First-principles data

amorphous In-Ga-Zn-O (In:Ga:Zn = 4:1:1), O atom (bonded to 3 In and 1 Zn at 2.06 to 2.33 Å), defect-free, quenched sample 2; LAK on r2SCAN geometries (remark: such values missed their lab check; a learned potential made the glass); ¹⁷O QCC (C_Q) 2.28 MHz
amorphous In-Ga-Zn oxide (In:Ga:Zn = 10:1:1), O atom (bonded to 4 In; 3.24 Å from the defect) at an O vacancy holding one H (charge -1; as H on metal; the missing O was bonded to 4 In; nearest metals In at 2.2 Å, In at 2.2 Å, In at 2.2 Å, In at 2.3 Å and In at 3.6 Å); r2SCAN (remark: such values missed their lab check; a learned potential made the glass; it may ionize in a larger cell; metals trap two of the electrons, and in HSE06 such forms are almost never as stable as charge +1); ¹⁷O QCC (C_Q) -0.63 MHz; quadrupolar asymmetry 0.79
amorphous InGaZnO4 (cooled at 270 K/ps), O atom (bonded to 1 In, 1 Ga and 1 Zn; 2.79 Å from the defect) at an O vacancy holding two H (charge +2; as one H on metal and a hydroxyl; the missing O was bonded to 2 In and 2 Zn; nearest metals Zn at 1.7 Å, Zn at 1.9 Å, In at 2.9 Å, In at 3.4 Å and Ga at 3.5 Å); r2SCAN (remark: such values missed their lab check; a learned potential made the glass; includes a lasting rearrangement of the glass); ¹⁷O QCC (C_Q) 4.78 MHz; quadrupolar asymmetry 0.86
amorphous In-Ga-Zn-O (In:Ga:Zn = 5:1:3), O atom (bonded to 4 In; 3.82 Å from the defect) at interstitial H (charge -1; as a hydroxyl; nearest metals Zn at 2.3 Å, Zn at 2.6 Å, Zn at 2.6 Å, In at 2.7 Å and Ga at 3.0 Å); LAK on r2SCAN geometries (remark: such values missed their lab check; a learned potential made the glass; it may ionize in a larger cell; metals trap two of the electrons, and in HSE06 such forms are almost never as stable as charge +1); ¹⁷O QCC (C_Q) -2.05 MHz
glassy Ga2O3, O atom (bonded to 3 Ga; 2.75 Å from the defect) at an O vacancy (charge +2; the missing O was bonded to 3 Ga; nearest metals Ga at 2.2 Å, Ga at 2.3 Å, Ga at 2.7 Å, Ga at 3.3 Å and Ga at 3.8 Å); HSE06 on r2SCAN geometries (remark: such values missed their lab check; a learned potential made the glass); ¹⁷O QCC (C_Q) 7.09 MHz
amorphous In-Ga-Zn-O (In:Ga:Zn = 3:1:2), O atom (bonded to 2 In and 2 Zn at 1.92 to 2.19 Å), defect-free, quenched sample 5; LAK on r2SCAN geometries (remark: such values missed their lab check; a learned potential made the glass); ¹⁷O QCC (C_Q) -2.56 MHz
amorphous In-Ga-Zn-O (In:Ga:Zn = 1:3:2), O atom (bonded to 2 Ga and 1 Zn; 3.12 Å from the defect) at an O vacancy (charge +2; the missing O was bonded to 1 In, 1 Ga and 2 Zn; nearest metals In at 2.4 Å, Zn at 2.5 Å, Zn at 2.8 Å, Ga at 3.0 Å and Ga at 3.3 Å); r2SCAN (remark: such values missed their lab check; a learned potential made the glass); ¹⁷O QCC (C_Q) 4.78 MHz; quadrupolar asymmetry 0.57
amorphous In-Ga-Zn-O (In:Ga:Zn = 1:2:1), O atom (neighbours Ga at 1.79 Å (which has 4 O), In at 2.08 Å (5 O), In at 2.31 Å (6 O); 2.77 Å from the defect) at an O vacancy holding one H (charge -1; as H on metal; the missing O was bonded to 1 In and 2 Ga; nearest metals Ga at 1.9 Å, In at 2.5 Å, Ga at 2.7 Å, In at 3.0 Å and In at 3.6 Å); LAK on r2SCAN geometries (remark: such values missed their lab check; a learned potential made the glass; metals trap two of the electrons, and in HSE06 such forms are almost never as stable as charge +1; includes a lasting rearrangement of the glass; the sign means little, as η is near 1); ¹⁷O QCC (C_Q) 4.59 MHz; quadrupolar asymmetry 0.97
amorphous In-Ga-Zn-O (In:Ga:Zn = 1:3:6), O atom (bonded to 1 Ga and 3 Zn at 1.88 to 2.17 Å), defect-free, quenched sample 4; LAK on r2SCAN geometries (remark: such values missed their lab check; a learned potential made the glass); ¹⁷O QCC (C_Q) 3.30 MHz
amorphous In-Zn mixed oxide with a molar In-to-Zn ratio of 1:5, O atom (bonded to 4 Zn; 3.05 Å from the defect) at interstitial H (charge -1; as H on metal; nearest metals Zn at 1.6 Å, Zn at 1.7 Å, Zn at 2.4 Å, Zn at 2.6 Å and Zn at 3.1 Å); HSE06 on r2SCAN geometries (remark: such values missed their lab check; a learned potential made the glass; usually not the lowest form at this charge; the sign means little, as η is near 1); ¹⁷O QCC (C_Q) -2.08 MHz
amorphous In-Zn mixed oxide with a molar In-to-Zn ratio of 2:1, O atom (bonded to 4 In; 2.67 Å from the defect) at an O vacancy (charge 0; the missing O was bonded to 3 In; nearest metals In at 1.7 Å, In at 1.8 Å, In at 2.8 Å, In at 3.3 Å and In at 3.7 Å); LAK on r2SCAN geometries (remark: such values missed their lab check; a learned potential made the glass; the sign means little, as η is near 1); ¹⁷O QCC (C_Q) 1.44 MHz
amorphous In-Ga oxide (In:Ga = 1:1), O atom (bonded to 1 In and 2 Ga; 3.85 Å from the defect) at interstitial H (charge -1; as a hydroxyl; nearest metals In at 2.4 Å, In at 2.5 Å, Ga at 2.8 Å, In at 2.9 Å and In at 3.0 Å); HSE06 on r2SCAN geometries (remark: such values missed their lab check; a learned potential made the glass; it may ionize in a larger cell; metals trap two of the electrons, and in HSE06 such forms are almost never as stable as charge +1; includes a lasting rearrangement of the glass); ¹⁷O QCC (C_Q) 4.20 MHz
amorphous In-Zn mixed oxide with a molar In-to-Zn ratio of 1:3, O atom (bonded to 3 Zn; to 4 Zn without the defect; 3.09 Å from the defect) at an O vacancy (charge +2; the missing O was bonded to 4 Zn; nearest metals Zn at 2.4 Å, Zn at 2.5 Å, Zn at 2.6 Å, Zn at 2.6 Å and Zn at 3.3 Å); HSE06 on r2SCAN geometries (remark: such values missed their lab check; a learned potential made the glass; includes a lasting rearrangement of the glass); ¹⁷O QCC (C_Q) 1.87 MHz
amorphous In-Zn mixed oxide with a molar In-to-Zn ratio of 1:1, O atom (bonded to 3 In and 1 Zn; 2.72 Å from the defect) at interstitial H (charge -1; as H on metal; nearest metals Zn at 1.7 Å, Zn at 1.8 Å, In at 2.2 Å, Zn at 3.3 Å and Zn at 3.3 Å); LAK on r2SCAN geometries (remark: such values missed their lab check; a learned potential made the glass; usually not the lowest form at this charge; includes a lasting rearrangement of the glass; the sign means little, as η is near 1); ¹⁷O QCC (C_Q) -2.14 MHz
amorphous In-Ga-Zn-O (In:Ga:Zn = 4:2:3), O atom (bonded to 2 In and 1 Ga; 3.03 Å from the defect) at interstitial H (charge -1; as H on metal; nearest metals Zn at 1.7 Å, In at 2.0 Å, Ga at 2.5 Å, Zn at 3.0 Å and In at 3.1 Å); HSE06 on r2SCAN geometries (remark: such values missed their lab check; a learned potential made the glass; usually not the lowest form at this charge; includes a lasting rearrangement of the glass); ¹⁷O QCC (C_Q) 4.91 MHz
amorphous In-Ga-Zn-O (In:Ga:Zn = 1:1:2), O atom (bonded to 1 Ga and 3 Zn; 2.94 Å from the defect) at an O vacancy holding one H (charge -1; as H on metal; the missing O was bonded to 1 In and 2 Zn; nearest metals Zn at 1.6 Å, Zn at 1.9 Å, In at 2.0 Å, Zn at 3.0 Å and Zn at 3.1 Å); HSE06 on r2SCAN geometries (remark: such values missed their lab check; a learned potential made the glass; it may ionize in a larger cell; metals trap two of the electrons, and in HSE06 such forms are almost never as stable as charge +1); ¹⁷O QCC (C_Q) -1.13 MHz
amorphous In-Ga-Zn-O (In:Ga:Zn = 2:1:3), O atom (bonded to 2 In, 1 Ga and 1 Zn at 1.86 to 2.35 Å), defect-free, quenched sample 1; r2SCAN (remark: such values missed their lab check; a learned potential made the glass); ¹⁷O QCC (C_Q) -3.31 MHz; quadrupolar asymmetry 0.84
amorphous In-Ga-Zn-O (In:Ga:Zn = 2:1:1), O atom (bonded to 3 In and 1 Zn; 2.43 Å from the defect) at an O vacancy (charge +2; the missing O was bonded to 3 In and 1 Zn; nearest metals In at 2.2 Å, In at 2.6 Å, Zn at 2.7 Å, In at 2.7 Å and In at 3.3 Å); HSE06 on r2SCAN geometries (remark: such values missed their lab check; a learned potential made the glass; includes a lasting rearrangement of the glass); ¹⁷O QCC (C_Q) 3.03 MHz
amorphous In-Ga-Zn-O (In:Ga:Zn = 2:1:2), O atom (bonded to 2 In and 2 Zn; 2.89 Å from the defect) at an O vacancy holding two H (charge 0; as two H on metals; the missing O was bonded to 3 In and 1 Ga; nearest metals Ga at 1.9 Å, In at 2.3 Å, In at 2.6 Å, In at 2.6 Å and Ga at 3.3 Å); HSE06 on r2SCAN geometries (remark: such values missed their lab check; a learned potential made the glass); ¹⁷O QCC (C_Q) 1.34 MHz
amorphous In-Ga-Zn-O (In:Ga:Zn = 5:1:6), O atom (bonded to 2 In and 1 Ga at 1.84 to 2.16 Å), defect-free, quenched sample 4; HSE06 on r2SCAN geometries (remark: such values missed their lab check; a learned potential made the glass); ¹⁷O QCC (C_Q) 5.33 MHz
amorphous In-Zn oxide (In:Zn = 5:1), O atom (bonded to 1 In and 2 Zn; 1.65 Å from the defect) at interstitial H (charge +1; as a hydroxyl; nearest metals Zn at 2.2 Å, In at 2.5 Å, In at 2.5 Å, Zn at 2.7 Å and In at 2.8 Å); LAK on r2SCAN geometries (remark: such values missed their lab check; a learned potential made the glass); ¹⁷O QCC (C_Q) -3.44 MHz
amorphous In-Ga mixed oxide with a molar In-to-Ga ratio of 2:1, O atom (bonded to 1 In and 2 Ga; 3.04 Å from the defect) at an O vacancy holding one H (charge +1; as H on metal; the missing O was bonded to 2 In and 1 Ga; nearest metals In at 1.9 Å, In at 2.1 Å, Ga at 2.6 Å, Ga at 3.1 Å and Ga at 3.3 Å); HSE06 on r2SCAN geometries (remark: such values missed their lab check; a learned potential made the glass); ¹⁷O QCC (C_Q) 5.55 MHz
amorphous In-Ga mixed oxide with a molar In-to-Ga ratio of 1:5, O atom (bonded to 1 In and 2 Ga; 2.35 Å from the defect) at an O vacancy (charge +2; the missing O was bonded to 3 Ga; nearest metals Ga at 1.7 Å, Ga at 2.1 Å, Ga at 2.2 Å, Ga at 2.4 Å and Ga at 3.2 Å); HSE06 on r2SCAN geometries (remark: such values missed their lab check; a learned potential made the glass); ¹⁷O QCC (C_Q) 4.14 MHz
amorphous In2O3, O atom (bonded to 4 In; 3.00 Å from the defect) at interstitial H (charge -1; as H on metal; nearest metals In at 1.7 Å, In at 2.0 Å, In at 3.0 Å, In at 3.1 Å and In at 3.1 Å); r2SCAN (remark: such values missed their lab check; a learned potential made the glass; usually not the lowest form at this charge; includes a lasting rearrangement of the glass); ¹⁷O QCC (C_Q) -4.09 MHz; quadrupolar asymmetry 0.69
amorphous In-Ga-Zn-O (In:Ga:Zn = 3:1:1), O atom (bonded to 1 In and 3 Zn at 1.94 to 2.12 Å), defect-free, quenched sample 3; r2SCAN with semicore states (remark: such values missed their lab check; a learned potential made the glass); ¹⁷O QCC (C_Q) 3.05 MHz
amorphous In-Ga-Zn-O (In:Ga:Zn = 2:2:1), O atom (bonded to 3 Ga; 3.77 Å from the defect) at interstitial H (charge -1; as H on metal; nearest metals Zn at 1.6 Å, In at 1.9 Å, In at 3.0 Å, Zn at 3.3 Å and Zn at 3.3 Å); LAK on r2SCAN geometries (remark: such values missed their lab check; a learned potential made the glass; usually not the lowest form at this charge; includes a lasting rearrangement of the glass); ¹⁷O QCC (C_Q) 4.59 MHz
amorphous In-Zn mixed oxide with a molar In-to-Zn ratio of 1:2, O atom (neighbours Zn at 1.94 Å (which has 4 O), Zn at 1.97 Å (3 O), Zn at 2.07 Å (4 O), Zn at 2.17 Å (5 O); 2.73 Å from the defect) at an O vacancy (charge +2; the missing O was bonded to 1 In and 3 Zn; nearest metals Zn at 2.0 Å, Zn at 2.2 Å, In at 2.4 Å, Zn at 2.7 Å and Zn at 3.3 Å); HSE06 on r2SCAN geometries (remark: such values missed their lab check; a learned potential made the glass; includes a lasting rearrangement of the glass; the sign means little, as η is near 1); ¹⁷O QCC (C_Q) -2.54 MHz; quadrupolar asymmetry 0.91
amorphous Ga-Zn mixed oxide with a molar Ga-to-Zn ratio of 1:5, O atom (bonded to 1 Ga and 2 Zn at 1.83 to 1.94 Å), defect-free, quenched sample 1; r2SCAN (remark: such values missed their lab check; a learned potential made the glass); ¹⁷O QCC (C_Q) 5.26 MHz; quadrupolar asymmetry 0.80